* Ti2Y2GeSi in P4mm: SOGGA11 N(E) within ~0.2 eV of E_F 0.997 states/eV per atom
* ε-Ti2N in P4_2/mnm: PBEsol N(E) within ~0.2 eV of E_F 0.478 states/eV per atom, ħω_p (directional average) 3.945 eV, intraband plasma frequency ω_p (E ∥ ab) 3.243 eV, bare c-axis plasma frequency ω_p,c 5.065 eV, ρ × λ (directional average) 12.43 10⁻¹⁶ Ω m², product of resistivity and electron mean free path in the ab plane 18.77 10⁻¹⁶ Ω m²
* ZnAg2Cu2 in I4/mmm: optB86b-vdW N(E) within ~0.2 eV of E_F 0.282 states/eV per atom
* PbO2 in I4_1/amd: PBEsol N(E) within ~0.2 eV of E_F 0.526 states/eV per atom
* Pd5CdAs in P4/mmm, on the lattice of Pd5InAs: HISS N(E) within ~0.2 eV of E_F 0.237 states/eV per atom
* Zr3SSeTe4 in P3m1, +2% biaxial strain in the (0001) plane, other dimensions held: r2SCAN N(E) within ~0.2 eV of E_F 0.115 states/eV per atom
* Ga2PdAgTi2 in P-6m2: vdW-DF3-opt1 N(E) within ~0.2 eV of E_F 0.754 states/eV per atom
* Zr4N2AsSb in P-6m2: HSE06 N(E) within ~0.2 eV of E_F 0.299 states/eV per atom
* NiHfSi in P4/nmm: r2SCAN+rVV10 N(E) within ~0.2 eV of E_F 0.479 states/eV per atom
* CoFeMoSi in F-43m: r2SCAN N(E) within ~0.2 eV of E_F 0.582 states/eV per atom, average Fermi velocity 3.272 10⁵ m/s, spin polarization P close to the Fermi level 84.01 %, largest local magnetic moment (spin contribution) 1.395 Bohr magnetons
* Al3Ag4 in Immm, +1% biaxial strain in the (001) plane: r2SCAN N(E) within ~0.2 eV of E_F 0.253 states/eV per atom, ΔE vs. the undeformed cell 1.559 meV/atom, ⟨σ_∥⟩ (tension positive) 1.551 GPa
* In3NAsSb in P3m1, -1% uniaxial strain along [1-100]: optB86b-vdW N(E) within ~0.2 eV of E_F 0.182 states/eV per atom
* BaLaNi2As2 in P-3m1: HSE06 N(E) within ~0.2 eV of E_F 0.252 states/eV per atom
* GaSr2O4 in I4/mmm, on the lattice of Sr2AlO4: PBEsol (remark: doubtful: the average over energy may be far from the value at the Fermi level itself, and can even change the other way) N(E) within ~0.2 eV of E_F 1.321 states/eV per atom
* SnZnTi6 in Pm-3: HSE06 N(E) within ~0.2 eV of E_F 0.763 states/eV per atom, shear modulus (VRH average) 68.62 GPa, VRH Young's modulus 173.4 GPa, elastic tensor component C11 220.6 GPa, elastic tensor component C12 72.91 GPa, elastic tensor component C44 65.33 GPa
* Hf2Ti2CN3 in P4mm: PBEsol N(E) within ~0.2 eV of E_F 0.322 states/eV per atom, shear modulus (VRH average) 179.1 GPa, VRH Young's modulus 438.3 GPa, elastic tensor component C11 515.0 GPa, elastic tensor component C12 206.8 GPa, elastic tensor component C13 106.9 GPa
* Si2CGe in Pmm2, -2.25% uniaxial strain along [010], other dimensions held: vdW-DF N(E) within ~0.2 eV of E_F 0.051 states/eV per atom, ΔE vs. the undeformed cell 5.303 meV/atom, σ_uniaxial (tensile > 0) -4.667 GPa
* IrCu in P4/nmm: HSE06 N(E) within ~0.2 eV of E_F 0.413 states/eV per atom, average Fermi velocity 4.642 10⁵ m/s
* Y3GaO in Pm-3m: r2SCAN N(E) within ~0.2 eV of E_F 0.553 states/eV per atom, ħω_p (directional average) 4.004 eV, ρ × λ (directional average) 15.26 10⁻¹⁶ Ω m²
* Mo3TiCN3 in Pm-3m: LDA N(E) within ~0.2 eV of E_F 0.548 states/eV per atom
* BaAu3Ge in I4mm: r2SCAN+SOC N(E) within ~0.2 eV of E_F 0.385 states/eV per atom
* Al2PtNi in P4/mmm, -0.8% uniaxial strain along [001]: LDA N(E) within ~0.2 eV of E_F 0.407 states/eV per atom, average Fermi velocity 6.759 10⁵ m/s
* Ta3W in Cmcm: r2SCAN+rVV10 N(E) within ~0.2 eV of E_F 0.963 states/eV per atom
* NbHfSi2C4 in P3m1, -1.5% biaxial strain in the (0001) plane: optB88-vdW N(E) within ~0.2 eV of E_F 0.385 states/eV per atom, ΔE vs. the undeformed cell 6.291 meV/atom, ⟨σ_∥⟩ (tension positive) -5.237 GPa
* AgPt2B in P-3m1: vdW-DF-cx N(E) within ~0.2 eV of E_F 0.244 states/eV per atom, average Fermi velocity 6.936 10⁵ m/s
* Sn2Zr4CN in P-3m1: HSE06 N(E) within ~0.2 eV of E_F 0.308 states/eV per atom, shear modulus (VRH average) 86.63 GPa, VRH Young's modulus 217.1 GPa, elastic tensor component C11 250.8 GPa, elastic tensor component C12 91.86 GPa, elastic tensor component C13 92.75 GPa
* ThSi2-type YSi2 in I41/amd, -1.5% uniaxial strain along [100]: HSE06 N(E) within ~0.2 eV of E_F 0.270 states/eV per atom, ΔE vs. the undeformed cell 1.706 meV/atom, σ_uniaxial (tensile > 0) -1.956 GPa
* NiCoZr2 in P2_1/m, at 12 GPa: r2SCAN N(E) within ~0.2 eV of E_F 0.742 states/eV per atom
* Hf6N2O in P-31m, at 7.5 GPa: HISS N(E) within ~0.2 eV of E_F 0.478 states/eV per atom
* AlZnNi3Ca in P2/m, -1.5% uniaxial strain along [100]: r2SCAN N(E) within ~0.2 eV of E_F 0.534 states/eV per atom, ΔE vs. the undeformed cell 1.497 meV/atom, σ_uniaxial (tensile > 0) -2.174 GPa
* Ag2Au2CaBa in P-3m1: PBEsol N(E) within ~0.2 eV of E_F 0.301 states/eV per atom, shear modulus (VRH average) 19.40 GPa, VRH Young's modulus 52.09 GPa, elastic tensor component C11 102.7 GPa, elastic tensor component C12 70.67 GPa, elastic tensor component C13 28.90 GPa
* CSi3 in C2/m: r2SCAN N(E) within ~0.2 eV of E_F 0.105 states/eV per atom